Calculated properties

Q: What does DFT (r2SCAN) give for a (110) slab of Ti3WRu2 [P4/mmm] (6.5 Å film)?
A: The E_vac − EF is 4.7 eV.